Simulation summary

Formula, Symmetry, Theory, Computed band gap [eV]
BaCaRu2O6, No. 121, SCAN, 0.00
GaAl3B2N6, No. 156, PBEsol, 2.34